Simulation summary

formula; space group; system; method; remark; result
Rb2KTeH; P4/mmm; substitutional Bi on the Te site, 1 out of 8; DFT-PBEsol; -; "calculated maximum gap around the Fermi energy 1.625 eV; calculated highest occupied to lowest unoccupied eigenvalue gap 0.153 eV"
Sn2Ge6Se7Te; Pm; neutral Ge on the Sn site (site 1 of 2), 32-atom simulation cell; DFT-HSE06; -; "calculated maximum gap around the Fermi energy 1.253 eV; calculated highest occupied to lowest unoccupied eigenvalue gap 1.253 eV"
SbBrCl3; P1; substitutional S on the Br site (site 1 of 2), 1 out of 6; HSE06+D3(BJ); doubtful; calculated maximum gap around the Fermi energy 1.968 eV
francium cadmium chloride FrCdCl3; Pm-3m; substitutional Zn on the Cd site, 1 out of 8; DFT-PBEsol; -; "calculated maximum gap around the Fermi energy 1.620 eV; calculated highest occupied to lowest unoccupied eigenvalue gap 1.620 eV"
spinel zinc gallate; -; substitutional Re on the Zn site, 1 out of 4; DFT-HSE06; -; "calculated maximum gap around the Fermi energy 3.224 eV; calculated highest occupied to lowest unoccupied eigenvalue gap 0.000 eV"
francium silver gallium fluoride Fr2AgGaF6; Fm-3m; -; DFT-PBEsol; -; "calculated maximum gap around the Fermi energy 2.492 eV; calculated highest occupied to lowest unoccupied eigenvalue gap 2.492 eV"
strontium calcium chromium oxide SrCaCr2O8; I-4m2; -; DD-RSH-CAM; -; "calculated maximum gap around the Fermi energy 6.025 eV; calculated highest occupied to lowest unoccupied eigenvalue gap 6.025 eV"
orthorhombic perovskite scandium aluminate; -; substitutional Ni on the Al site, 1 out of 8; DD-RSH-CAM; -; "calculated maximum gap around the Fermi energy 4.494 eV; calculated highest occupied to lowest unoccupied eigenvalue gap 4.494 eV; total spin moment m_s of the cell 1 μ_B; maximum local spin moment 1.067 μ_B"